DFT results

Task: estimate the transition-state theory on optB88-vdW//r2SCAN+rVV10 result for the reaction C2H3O2* + H2O → AcOH + OH* at a full inhibitor layer of acetic acid (bound by AcOH → C2H3O2* + ½ H2; 6.8 per nm²) on Co(0001) (clean surface) (1.47 nm² supercell, gas pressure 10 Pa) (remark: r2SCAN+rVV10 missed its lab check on layers' densities and losses; an upper limit; from a constrained structure, not a true saddle; other bonds change too; with estimated vibrations).
Answer: log10 of the net rate per site in s⁻¹ at 150 °C, ignoring competing reactions 2.2, log10 of the net rate per site in s⁻¹ at 250 °C, ignoring competing reactions 2.4, log10 of the net rate per site in s⁻¹ at 350 °C, ignoring competing reactions 2.5 and log10 of the net rate per site in s⁻¹ at 450 °C, ignoring competing reactions 2.7

Q: What does transition-state theory on optB88-vdW//r2SCAN+rVV10 give for the reaction Ru(EtCp)2 → C14H17Ru* + H* (by C-H scission; Ru(EtCp)2 = bis(ethylcyclopentadienyl)ruthenium) at a full inhibitor layer of butylsilane (bound by SiH3(nBu) → SiC4H11* + ½ H2; 6.1 per nm²), less one molecule per cell, on Cu(111) (clean surface) (1.48 nm² supercell, gas pressure 10 Pa) (remark: not checked against measurements; a product has no bond to the surface, and might desorb; an unconfirmed saddle; assumes that the H is carried off; with estimated vibrations)?
A: The log10 of the net rate per site in s⁻¹ at 150 °C, ignoring competing reactions is -22.0, the log10 of the net rate per site in s⁻¹ at 250 °C, ignoring competing reactions is -17.9 and the log10 of the net rate per site in s⁻¹ at 350 °C, ignoring competing reactions is -15.1.

Task: estimate the transition-state theory on optB88-vdW//r2SCAN+rVV10 result for the reaction [C4H9S]* + HfCpCl3 → Cl* + [C4H9S]Hf(C5H5)Cl2 (HfCpCl3 = trichloro(cyclopentadienyl)hafnium) at a full inhibitor layer of butanethiol (bound by BuSH → C4H9S* + ½ H2; 5.7 per nm²), less one molecule per cell, on Ru(0001) (clean surface) (1.57 nm² supercell, gas pressure 10 Pa) (remark: not checked against measurements; from a constrained structure, not a true saddle; with estimated vibrations).
Answer: log10 of the net rate per site in s⁻¹ at 150 °C, ignoring competing reactions -14.1, log10 of the net rate per site in s⁻¹ at 250 °C, ignoring competing reactions -11.8 and log10 of the net rate per site in s⁻¹ at 350 °C, ignoring competing reactions -10.3

Q: What does transition-state theory on r2SCAN+rVV10 give for the reaction [C8H18O3P]* + MoO2Cl2 → Cl* + [C8H18O3P]MoO2Cl* at a full inhibitor layer of octylphosphonic acid (bound by OctPO3H2 → PC8H18O3* + ½ H2; 5.9 per nm²) on Mo(110) (clean surface) (1.54 nm² supercell, gas pressure 10 Pa) (remark: not checked against measurements; a structure isn't fully relaxed; from a constrained structure, not a true saddle; its electronic state is in doubt; the final products' energy is unknown; with estimated vibrations)?
A: The log10 of the net rate per site in s⁻¹ at 250 °C, ignoring competing reactions is -40.3, the log10 of the net rate per site in s⁻¹ at 400 °C, ignoring competing reactions is -31.6 and the log10 of the net rate per site in s⁻¹ at 550 °C, ignoring competing reactions is -26.0.

Task: estimate the transition-state theory on r2SCAN+rVV10 result for the reaction O-[C3H9Si]* + LaCp3 → O-La(C5H5)2* + [C3H9Si]C5H5 (LaCp3 = tris(cyclopentadienyl)lanthanum) at a full inhibitor layer of (dimethylamino)trimethylsilane (bound by SiMe3(NMe2) + H* → SiC3H9* + C2H7N; 2.5 per nm²) on amorphous HfO2 with 6.7 OH per nm² (1.19 nm² cell, gas at 10 Pa) (remark: not checked against measurements; one patch of a glass that a learned potential made; with estimated vibrations).
Answer: log10 of the net rate per site in s⁻¹ at 150 °C, ignoring competing reactions -27.4, log10 of the net rate per site in s⁻¹ at 250 °C, ignoring competing reactions -22.5 and log10 of the net rate per site in s⁻¹ at 350 °C, ignoring competing reactions -19.3

Q: What does transition-state theory on r2SCAN+rVV10 give for the reaction MoCl5 → MoCl4* + Cl* at a full inhibitor layer of aniline (bound by aniline → aniline*; 1.3 per nm²) on bare Ir(111) (1.59 nm² cell, gas at 10 Pa) (remark: not checked against measurements; with estimated vibrations)?
A: The log10 of the net rate per site in s⁻¹ at 250 °C, ignoring competing reactions is 4.1, the log10 of the net rate per site in s⁻¹ at 400 °C, ignoring competing reactions is 4.1 and the log10 of the net rate per site in s⁻¹ at 550 °C, ignoring competing reactions is 4.0.

Q: What does transition-state theory on optB88-vdW//r2SCAN+rVV10 give for the reaction [C9H21NO3Si]H* + Hf(NMe2)4 → [C9H21NO3Si]Hf(NMe2)3* + HNMe2 (Hf(NMe2)4 = tetrakis(dimethylamido)hafnium) at a full inhibitor layer of (3-aminopropyl)triethoxysilane (bound by APTES → SiC9H22NO3* + H*; 1.7 per nm²), less one molecule per cell, on amorphous Si3N4 film surface with NH2 and NH site densities of 4.3 and 4.3 nm⁻², respectively (1.16 nm² supercell, gas pressure 10 Pa) (remark: not checked against measurements; its edge-sharing tetrahedra may be unusually reactive; one patch of a glass that a learned potential made; the slab has a lower form; with estimated vibrations)?
A: The log10 of the net rate per site in s⁻¹ at 150 °C, ignoring competing reactions is -12.4, the log10 of the net rate per site in s⁻¹ at 250 °C, ignoring competing reactions is -11.6 and the log10 of the net rate per site in s⁻¹ at 350 °C, ignoring competing reactions is -11.0.

Q: What does transition-state theory on ωB97M-V//r2SCAN+rVV10 give for the reaction O-[C3H9Si]* + TiCl4 → O-TiCl3* + [C3H9Si]Cl at a full inhibitor layer of (dimethylamino)trimethylsilane (bound by SiMe3(NMe2) + H* → SiC3H9* + C2H7N; 3.4 per nm²) on amorphous TiO2 with 4.1 OH per 100 Å² of surface (1.46 nm² supercell, gas pressure 10 Pa) (remark: not checked against measurements; one patch of a glass that a learned potential made; with estimated vibrations)?
A: The log10 of the net rate per site in s⁻¹ at 150 °C, ignoring competing reactions is -5.6, the log10 of the net rate per site in s⁻¹ at 250 °C, ignoring competing reactions is -4.1 and the log10 of the net rate per site in s⁻¹ at 350 °C, ignoring competing reactions is -3.6.

Q: What does transition-state theory on HSE06-D3(BJ)//r2SCAN+rVV10 give for the reaction Ru(CO)3(dmbd·H)* + H2 → RuH(CO)3* + dmbd·H2 on amorphous WO3 with 4.1 OH per nm² (a model of tungsten's native oxide), carrying the product of O-H* + Ru(dmbd)(CO)3 → O-Ru(CO)3(dmbd·H)* (1.46 nm² supercell, gas pressure 10 Pa) (remark: not checked against measurements; a higher saddle may lie on the way; one patch of a glass that a learned potential made)?
A: The log10 of the net rate per site in s⁻¹ at 150 °C, ignoring competing reactions is -6.1, the log10 of the net rate per site in s⁻¹ at 250 °C, ignoring competing reactions is -4.2, the log10 of the net rate per site in s⁻¹ at 350 °C, ignoring competing reactions is -2.9 and the log10 of the net rate per site in s⁻¹ at 450 °C, ignoring competing reactions is -1.9.

Q: What does transition-state theory on optB88-vdW//r2SCAN+rVV10 give for the reaction Hf(NMe2)4 → C8H23HfN4* + H* (by C-H scission; Hf(NMe2)4 = tetrakis(dimethylamido)hafnium) at a full inhibitor layer of pinacolborane (bound by HBpin → BC6H12O2* + ½ H2; 2.7 per nm²), less one molecule per cell, on bare W(110) (1.48 nm² cell, gas at 10 Pa) (remark: not checked against measurements; assumes that the H is carried off; other bonds change too; with estimated vibrations)?
A: The log10 of the net rate per site in s⁻¹ at 150 °C, ignoring competing reactions is 0.6, the log10 of the net rate per site in s⁻¹ at 250 °C, ignoring competing reactions is -0.6 and the log10 of the net rate per site in s⁻¹ at 350 °C, ignoring competing reactions is -1.5.

Q: What does transition-state theory on r2SCAN+rVV10 give for the reaction O-H* + HfCl4 → O-HfCl3* + HCl at a full inhibitor layer of benzoic acid (bound by PhCOOH + OH* → C7H5O2* + H2O; 3.4 per nm²), less one molecule per cell, on amorphous SiO2 with 4.1 OH per nm² (1.45 nm² cell, gas at 10 Pa) (remark: not checked against measurements; one patch of a glass that a learned potential made; the slab has a lower form; with estimated vibrations)?
A: The log10 of the net rate per site in s⁻¹ at 150 °C, ignoring competing reactions is 0.0, the log10 of the net rate per site in s⁻¹ at 250 °C, ignoring competing reactions is 2.4 and the log10 of the net rate per site in s⁻¹ at 350 °C, ignoring competing reactions is 2.7.

Q: What does transition-state theory on rev-vdW-DF2//r2SCAN+rVV10 give for the reaction [C4H9S]* + Hf(NMe2)4 → NMe2* + [C4H9S]Hf(NMe2)3 (Hf(NMe2)4 = tetrakis(dimethylamido)hafnium) at a full inhibitor layer of butanethiol (bound by BuSH → C4H9S* + ½ H2; 6.5 per nm²) on pristine NiAl(110) (0.92 nm² supercell, gas pressure 10 Pa) (remark: not checked against measurements; a by-product's leaving isn't counted; a higher saddle may lie on the way; a surface atom is drawn up, over an unknown barrier; an inhibitor lifts off the surface, over an unknown barrier; crowded by its periodic images; from a constrained structure, not a true saddle; includes a rearrangement of the surface; the products lie above the transition state; the separated products may be too high; the top may be a constrained point on the way into the layer; with estimated vibrations)?
A: The log10 of the net rate per site in s⁻¹ at 150 °C, ignoring competing reactions is -26.9, the log10 of the net rate per site in s⁻¹ at 250 °C, ignoring competing reactions is -22.0 and the log10 of the net rate per site in s⁻¹ at 350 °C, ignoring competing reactions is -19.5.

Task: estimate the transition-state theory on HSE06-D3(BJ)//r2SCAN+rVV10 result for the reaction [C6H5O3P]H* + MoCl5 → [C6H5O3P]MoCl4* + HCl at a full inhibitor layer of phenylphosphonic acid (bound by PhPO3H2 + OH* → PC6H6O3* + H2O; 3.6 per nm²), less one molecule per cell, on amorphous Al2O3 with 7.2 OH per 100 Å² of surface (1.11 nm² supercell, gas pressure 10 Pa) (remark: not checked against measurements; an unconfirmed saddle; one patch of a glass that a learned potential made; the reference layer relaxed to a lower form; the slab has a lower form; with estimated vibrations).
Answer: log10 of the net rate per site in s⁻¹ at 250 °C, ignoring competing reactions -11.5, log10 of the net rate per site in s⁻¹ at 400 °C, ignoring competing reactions -9.4 and log10 of the net rate per site in s⁻¹ at 550 °C, ignoring competing reactions -8.1

Q: What does transition-state theory on rev-vdW-DF2//r2SCAN+rVV10 give for the reaction Hf(NMe2)4 → Hf(NMe2)3* + NMe2* (Hf(NMe2)4 = tetrakis(dimethylamido)hafnium) at a full inhibitor layer of butylphosphonic acid (bound by BuPO3H2 → PC4H10O3* + ½ H2; 4.8 per nm²) on Pt(111) (clean surface) (1.67 nm² supercell, gas pressure 10 Pa) (remark: not checked against measurements; a surface atom is drawn up, over an unknown barrier; from a constrained structure, not a true saddle; the final products' energy is unknown; the inhibitors move aside, over an unknown barrier; with estimated vibrations)?
A: The log10 of the net rate per site in s⁻¹ at 150 °C, ignoring competing reactions is -39.5, the log10 of the net rate per site in s⁻¹ at 250 °C, ignoring competing reactions is -33.4 and the log10 of the net rate per site in s⁻¹ at 350 °C, ignoring competing reactions is -29.2.

Q: What does transition-state theory on r2SCAN+rVV10 give for the reaction MoO2(acac)2 → C10H13MoO6* + H* (by C-H scission, on the surface's metal atoms; MoO2(acac)2 = bis(acetylacetonato)dioxomolybdenum) on bare cubic TaN(100), distorted (1.54 nm² cell, gas at 10 Pa) (remark: this method missed its lab check on sticking probabilities; a structure isn't fully relaxed; assumes that the H is carried off; crowded by its periodic images; its electronic state is in doubt; other bonds change too; the adsorbed molecule has a nearly broken bond; the ideal slab's distortion is peculiar to this cell)?
A: The log10 of the net rate per site in s⁻¹ at 150 °C, ignoring competing reactions is 4.2, the log10 of the net rate per site in s⁻¹ at 250 °C, ignoring competing reactions is 4.1, the log10 of the net rate per site in s⁻¹ at 350 °C, ignoring competing reactions is 4.1 and the log10 of the net rate per site in s⁻¹ at 450 °C, ignoring competing reactions is 4.0.

Q: What does transition-state theory on optB88-vdW//r2SCAN+rVV10 give for the reaction O-[C3H9Si]* + MoCl5 → O-MoCl4* + [C3H9Si]Cl at a full inhibitor layer of (dimethylamino)trimethylsilane (bound by SiMe3(NMe2) + H* → SiC3H9* + C2H7N; 2.7 per nm²) on amorphous MoO3, OH coverage 4.1 nm⁻² (native MoOx model) (1.46 nm² supercell, gas pressure 10 Pa) (remark: not checked against measurements; an unconfirmed saddle; one patch of a glass that a learned potential made; with estimated vibrations)?
A: The log10 of the net rate per site in s⁻¹ at 250 °C, ignoring competing reactions is -19.8, the log10 of the net rate per site in s⁻¹ at 400 °C, ignoring competing reactions is -15.5 and the log10 of the net rate per site in s⁻¹ at 550 °C, ignoring competing reactions is -12.7.

Q: What does transition-state theory on optB88-vdW//r2SCAN+rVV10 give for the reaction Ru(EtCp)(NC4H4) → C11H12NRu* + H* (by C-H scission, on the surface's metal atoms; Ru(EtCp)(NC4H4) = (ethylcyclopentadienyl)(pyrrolyl)ruthenium) at a full inhibitor layer of aniline (bound by aniline → C6H6N* + ½ H2; 4.5 per nm²) on pristine TiN(100) (1.78 nm² supercell, gas pressure 10 Pa) (remark: not checked against measurements; from a constrained structure, not a true saddle; its electronic state is in doubt; the final products' energy is unknown; the inhibitors move aside, over an unknown barrier; with estimated vibrations)?
A: The log10 of the net rate per site in s⁻¹ at 150 °C, ignoring competing reactions is -48.1, the log10 of the net rate per site in s⁻¹ at 250 °C, ignoring competing reactions is -39.1 and the log10 of the net rate per site in s⁻¹ at 350 °C, ignoring competing reactions is -33.0.

Q: What does transition-state theory on r2SCAN+rVV10 give for the reaction MoO2Cl2 → MoO2Cl* + Cl* on clean NiSi(010) facet (space group No. 62 in the Pnma setting, shortest lattice vector b) (1.13 nm² supercell, gas pressure 10 Pa) (remark: this method missed its lab check on sticking probabilities; a higher saddle may lie on the way; a structure isn't fully relaxed; includes a rearrangement of the surface; its electronic state is in doubt; the adsorbed molecule has a nearly broken bond; the path was followed in a higher electronic state; the product can fall back, so it assumes a further step that takes 1 s; the saddle may be that of another motion; the slab has a lower form)?
A: The log10 of the net rate per site in s⁻¹ at 150 °C, ignoring competing reactions is -7.4, the log10 of the net rate per site in s⁻¹ at 250 °C, ignoring competing reactions is -3.7, the log10 of the net rate per site in s⁻¹ at 350 °C, ignoring competing reactions is -2.5 and the log10 of the net rate per site in s⁻¹ at 450 °C, ignoring competing reactions is -2.1.